Computed values

## CoAl (cobalt monoaluminide) [Pm3̄m], substrate-free layer, 0.41 nm thick, parallel to the (111) plane, thickness 5 atomic layers, two Al-terminated surfaces, T = 300 K, I ∥ [101̄]
r²SCAN on rescaled PBEsol geometries results
remark: not checked against measurements
σ/σ_bulk (same constant τ): 1.24

## RuAl [Pm-3m], free-standing 0.43 nm thick (111) film, 5 atomic layers, both faces Al-terminated, 300 K, current along [10-1]
PBEsol on rescaled r²SCAN geometries results
remark: not checked against measurements; functionals differ widely on its moments
σ/σ_bulk (same constant τ): 0.308